We ran optPBE-vdW on rutile VO2 (P42/mnm) and found that its total magnetic moment per atom is 0.33 Bohr magnetons per atom. When an atomically thin sheet of UNI is calculated with hybrid DFT (HSE06), the total magnetic moment per atom is 0.67 Bohr magnetons per atom. We ran OFR2 on KTmO2 (R-3m) and found that its total magnetic moment per atom is 0.50 Bohr magnetons per atom. We ran r²SCAN+rVV10 on CrSbS2 (C2/m) and found that its total magnetic moment per atom is 0.00 Bohr magnetons per atom. When CuCoNiW (F-43m, cubic) (on the lattice of WRhCoCu) is calculated with PBEsol+SOC (remark: doubtful), the total magnetic moment per atom is 0.27 Bohr magnetons per atom. When WMnB (P4/mbm, tetragonal) (on the lattice of MoWB) is calculated with PBEsol+SOC, the total magnetic moment per atom is 0.51 Bohr magnetons per atom. We ran DFT (r2SCAN) on RuMnSi2 (P21, monoclinic) and found that its total magnetic moment per atom is 0.75 Bohr magnetons per atom. We ran MS0 on CrHf4CN4 (I4mm, tetragonal) and found that its total magnetic moment per atom is 0.27 Bohr magnetons per atom. When beta-Fe2PO5 is calculated with rSCAN (remark: not the ground state), the total magnetic moment per atom is 1.12 Bohr magnetons per atom. When TaFeSr2O6 (P4/mmm, tetragonal) (+3% biaxial strain in the (001) plane, other dimensions held) is calculated with DFT (r2SCAN), the total magnetic moment per atom is 0.49 Bohr magnetons per atom. When FeNi6Ge (P4/mmm) (+1.6% uniaxial strain along [001]) is calculated with v2-sregTM, the total magnetic moment per atom is 0.72 Bohr magnetons per atom. We ran MS-PBEl on Fe2MnPd (Fm-3m) and found that its total magnetic moment per atom is 2.42 Bohr magnetons per atom. We ran BEEF-vdW on VTe2 (P63mc, hexagonal) (+2.25% biaxial strain in the (0001) plane) and found that its total magnetic moment per atom is 0.41 Bohr magnetons per atom. We ran DFT (PBEsol) on IrFeCaGe2 (I-4m2, tetragonal) and found that its total magnetic moment per atom is 0.16 Bohr magnetons per atom. We ran DFT (r2SCAN) on Co6SnO8 (I4/mmm) and found that its total magnetic moment per atom is 0.00 Bohr magnetons per atom. When CoFeHfSi (P4222, tetragonal) is calculated with DFT (r2SCAN), the total magnetic moment per atom is 0.28 Bohr magnetons per atom.